Crystal & Space group & Case & Method & Remark & Result \\
\hline
substitutional Nb on the Ti site in amorphous Ti42Si8N50 & - & mean over sites & RPBE on r2SCAN geometries & not checked against measurements; a learned potential made the glass & substitutional defect formation energy (bulk Nb and bulk Ti reservoirs) 1.12 eV \\
Cl_O defect in a-Ga-Zn-O (Ga/Zn = 1/5) & - & at an O site originally bonded to Zn at 1.96 Å, Zn at 2.00 Å, Zn at 2.02 Å, Zn at 2.03 Å & HISS & a learned potential made the glass; not checked against measurements; one site in one model & Fermi level, counted upwards from the conduction band minimum, at which the ion takes two electrons and parts into a neutral O vacancy and a distant ion (charge +1) 0.20 eV \\
substitutionally Te-doped Σ5 (210)[001] symmetric tilt GB in fcc Cu & - & one Te atom per 0.14 nm² of boundary, pulled along its normal at 0 K with the lateral lattice held, 30-site bicrystal 3.6 Å across at its narrowest with boundaries 12 Å apart, strain counted from the clean bicrystal's length, tension positive & DFT-r2SCAN & not fully relaxed; a rearranged structure's, as it has already given way in part & normal stress σ at a strain of 25.5% 3.8 GPa; normal stress σ at a strain of 27% 5.0 GPa \\
ordered Hf0.5Zr0.5O2 & Pc, monoclinic & (F_O–Mg_Hf) defect complex, polar orthorhombic phase, Hf and Zr in alternate (001) planes, charge 0, spin 1/2, on the O site with 1 Hf and 2 Zr at a mean 2.11 Å, about C1 symmetry & DFT-HSE06 & this charge is never the stable one & total spin-up minus spin-down population of the F atoms 0.00 electrons; total spin-up minus spin-down population of the Hf atoms -0.01 electrons; total spin-up minus spin-down population of the Mg atoms -0.01 electrons; total spin-up minus spin-down population of the O atoms 1.03 electrons; total spin-up minus spin-down population of the Zr atoms -0.02 electrons \\
AlEt3 adsorbed on Si(111), with one Cl on each top Si atom & - & coverage 0.87 per nm², intact & rev-vdW-DF2//r2SCAN+rVV10 & not checked against measurements; counts from the monomer, though the vapour can be largely dimers & adsorbate binding energy E_b (more negative = stronger binding) -0.50 eV \\
ligand redistribution TaH2F3(g) + BH3(g) → TaH3F2(g) + BH2F(g) & - & - & collision-limit rate theory on PW6B95-D3(BJ)//ωB97X-D3(BJ) & not checked against measurements; no saddle was found, and the real rate may be far lower; the pair may be trapped as a complex & log10 of an upper bound on the high-pressure-limit rate coefficient in cm³ molecule⁻¹ s⁻¹ at 100 °C -10.9; log10 of an upper bound on the high-pressure-limit rate coefficient in cm³ molecule⁻¹ s⁻¹ at 200 °C -10.4; log10 of an upper bound on the high-pressure-limit rate coefficient in cm³ molecule⁻¹ s⁻¹ at 300 °C -10.1; log10 of an upper bound on the high-pressure-limit rate coefficient in cm³ molecule⁻¹ s⁻¹ at 400 °C -9.9 \\
C on O's site with added H near the interface of amorphous SiO2 on amorphous InGaZnO4 (model 2) & - & 3.4 Å into the amorphous InGaZnO4 from interface 2 & DFT-HSE06 & one site in one model & total spin magnetic moment (q = -1) 0.00 μB \\
α-quartz SiO2 & P3221 & Hf on Si's site next to interstitial Na, charge 0, spin 1/2, about C1 symmetry, nucleus: O with 1 Si at 1.58 Å, 1 Hf at 2.01 Å and 1 Na at 2.12 Å, 2.01 Å from the atom with the most spin & DD-PBE0 on HSE06 geometries & this charge is never the stable one & isotropic ¹⁷O hyperfine constant A_iso -32.5 MHz; anisotropic part b of the ¹⁷O hyperfine interaction (A∥ = a_iso + 2b) -2.57 MHz; eQV_zz/h at the ¹⁷O nucleus -3.53 MHz; Voronoi spin population of the atom 0.046 electrons \\
β-gallium(III) oxide & C2/m, monoclinic & (Li_Ga–Zr_Ga) defect complex, charge 0, spin 1/2, on the Ga site with 4 O at a mean 1.84 Å and the Ga site with 6 O at a mean 2.00 Å, about C1 symmetry, nucleus: Ga with 4 O at 1.83 to 1.86 Å, 3.29 Å from the atom with the most spin & DFT-HSE06 & the isotropic part lacks core polarization & principal value of A(⁶⁹Ga) closest to zero -16.1 MHz; ⁶⁹Ga principal hyperfine coupling constant (second largest in magnitude) -17.3 MHz; largest-magnitude principal value of the ⁶⁹Ga hyperfine tensor -17.7 MHz \\
interstitial hydrogen close to the interface of o-Hf0.5Zr0.5O2(100) with amorphous SiO2 & - & 2.3 Å into the orthorhombic Hf0.5Zr0.5O2 from interface 1, bonded to 1 O at charge +1, bonded to 1 Si at charge -1 & DFT-r2SCAN & one site in one model; shallow levels aren't counted; its depth differs with its charge & stable charge state (E_F at VBM of orthorhombic Hf0.5Zr0.5O2) 1 e; favoured charge state with the Fermi level at the conduction band edge of orthorhombic Hf0.5Zr0.5O2 -1 e \\
Sn at the coincidence interface of Ir(111) with β-Si3N4(0001) & - & one solute atom per 1.60 nm², matched at 25:3 surface cells, rotated by 30°, Si3N4 strained by 3.2% and 3.2% & DFT-r2SCAN & this method missed its lab check; an idealized interface, with no sites tried inside the Si3N4; the fracture surfaces are metastable; includes a transfer of charge that parted faces wouldn't have & change in Griffith work of interfacial separation per solute atom (Rice-Wang, negative if embrittling), solute on the Si3N4 fracture surface 0.65 eV; change in Griffith work of interfacial separation due to the solute, per unit area, solute on the Si3N4 free surface after cleavage 0.07 J/m^2 \\
m-zirconium dioxide & - & (N_O–Sc_Zr) defect complex, charge -1, spin 1/2, on the O site with 4 Zr at a mean 2.21 Å, about C1 symmetry, nucleus: O with 3 Zr at 2.13 to 2.25 Å and 1 Sc at 2.20 Å, 2.75 Å from the atom with the most spin & DD-PBE0 on HSE06 geometries & this charge is never the stable one & isotropic ¹⁷O hyperfine constant A_iso -9.39 MHz; anisotropic part b of the ¹⁷O hyperfine interaction (A∥ = a_iso + 2b) -5.16 MHz; eQV_zz/h at the ¹⁷O nucleus -0.78 MHz; Voronoi spin population of the atom 0.029 electrons \\
HCOOH* → HCOO* + H* on Mo(321) already carrying 3.0 × 10¹⁴ (CH3)3CN/cm² & - & 1.67 nm² cell & RPBE//rev-vdW-DF2 & the layer has a lower arrangement that the search missed; counts from the reactant's rearranged layer; the search may have missed a lower arrangement of the layer; the clean surface's cell may differ in width & TS energy shift, covered minus clean surface, gas-referenced 0.84 eV \\
gaseous In(SH)3 & - & name: tris(sulfanyl)indium & G0W0@ωB97X-D3(BJ)//ωB97X-D3(BJ) & - & binding energy of occupied level 1, counted from the highest, with levels of like energy grouped 9.9 eV \\
amorphous Ga-Zn oxide (Ga:Zn = 5:1) & - & Zn atom (bonded to 4 O; 3.61 Å from the defect) at an O vacancy holding one H (charge -1; as H on metal; the missing O was bonded to 3 Ga; nearest metals Ga at 1.6 Å, Ga at 2.1 Å, Ga at 2.2 Å, Zn at 3.2 Å and Ga at 3.6 Å) & LAK on r2SCAN geometries & such values missed their lab check; a learned potential made the glass; metals trap two of the electrons & nuclear quadrupole coupling constant C_Q of ⁶⁷Zn 15.7 MHz \\
amorphous In-Ga mixed oxide with a molar In-to-Ga ratio of 1:1 & - & Ga atom (neighbours O at 1.83, 1.87, 1.87 and 2.29 Å; H at 1.73 Å; nearest metal Ga at 3.09 Å; 1.73 Å from the defect) at an O vacancy holding two H (charge +2; as one H on metal and a hydroxyl; the missing O was bonded to 3 Ga; nearest metals Ga at 1.9 Å, Ga at 2.0 Å, Ga at 2.4 Å, In at 3.3 Å and Ga at 3.3 Å) & HSE06 on r2SCAN geometries & such values missed their lab check; a learned potential made the glass & ⁷¹Ga C_Q 10.0 MHz; EFG tensor asymmetry 0.58 \\
wurtzite ZnO & P63mc & Cu on Zn's site, net spin 2 μB at charge +1 and 1 μB at charge 0 & DFT-r2SCAN & this method missed its lab check & charge-state transition level (+/0) referenced to the VBM 0.04 eV; charge-state transition level (+/0) under the CBM 1.22 eV \\
wurtzite beryllia & P63mc, hexagonal & antimony diffusing interstitially, path: the lowest for long-range travel within one plane, charge -1 & DFT-PBEsol & a rival form or path lies close; not checked against measurements & pressure derivative of the migration barrier, dE_m/dP 0.9 Å^3; slope of migration energy vs. tensile biaxial strain in the (001) plane 135 meV/%; minimum strain derivative of the migration barrier over orientations, uniaxial stress along [100] (tensile strain positive) 1 meV/%; largest (most positive) strain coefficient of the migration energy among orientations, under uniaxial tension along [100] 98 meV/% \\
2H-aluminum nitride & - & (O_N–Zr_Al) defect complex, charge 0, spin 1, about Cs symmetry, nucleus: Al with 1 O at 1.82 Å and 3 N at 1.85 to 1.88 Å, 3.21 Å from the atom with the most spin, mean of 2 alike & DD-PBE0 on HSE06 geometries & the ground state is unsure & ²⁷Al quadrupolar coupling constant 9.14 MHz; Voronoi spin population of the atom 0.009 electrons \\
COOH on Rh(111) with 2.5 Me-amd nm⁻² preadsorbed & - & 1.57 nm² cell, Me-amd: N,N'-dimethylacetamidinate & rev-vdW-DF2 & this method missed its lab check on clean surfaces & ΔE_form with H2O, CH4 and H2 gases as the energy reference 0.88 eV \\
reaction SiCl4* → SiCl3* + Cl* on Si-terminated PtSi(011) (axes b < a < c) precovered with 5.7 Cl per nm² & - & 1.58 nm² cell & r2SCAN+rVV10//rev-vdW-DF2 & the same calculation in rev-vdW-DF2 missed its lab check on clean surfaces' barriers; the barrier may be too high, as the path starts above the reactants' lowest state; the saddle has no imaginary mode on a rigid slab; the layer rearranges into a higher form than its reference, and a lower one may exist & saddle-point energy with respect to the gaseous reactant 1.95 eV; TS energy shift, covered minus clean surface, gas-referenced 1.84 eV \\
W(110) (clean surface) & - & ordered monolayer of the thiol C11H25NS (R-SH → RS* + ½ H2, R = 11-aminoundecyl), 3.54 molecules per nm², 1 per cell & r2SCAN+rVV10 on rev-vdW-DF2 geometries & not checked against measurements & monolayer formation energy per molecule from the uncoated substrate and the vapor (negative values favorable) -3.55 eV; φ (uncoated substrate) 5.02 eV \\
InGaZnO4 (IGZO) & P2/m, monoclinic & Rh_Ga, Ga and Zn ordered in rows, charge -1, spin 1/2, about Cs symmetry & PBEsol on HSE06 geometries & - & total spin-up minus spin-down population of the Ga atoms 0.00 electrons; total spin-up minus spin-down population of the In atoms -0.01 electrons; total spin-up minus spin-down population of the O atoms 0.22 electrons; total spin-up minus spin-down population of the Rh atoms 0.74 electrons; total spin-up minus spin-down population of the Zn atoms 0.04 electrons \\
monoclinic hafnia & P21/c, monoclinic & (C_O–Sc_Hf) defect complex, charge 0, spin 1/2, on the O site with 3 Hf at a mean 2.08 Å, about C1 symmetry, nucleus: O with 3 Hf at 2.04 to 2.11 Å, 2.73 Å from the atom with the most spin & DFT-HSE06 & - & isotropic ¹⁷O hyperfine constant A_iso -12.8 MHz; anisotropic part b of the ¹⁷O hyperfine interaction (A∥ = a_iso + 2b) -6.20 MHz; eQV_zz/h at the ¹⁷O nucleus 1.07 MHz; asymmetry parameter of the electric-field-gradient (EFG) tensor 0.63; Voronoi spin population of the atom 0.040 electrons; s-projected spin magnetization within the atom's PAW sphere 0.002 electrons \\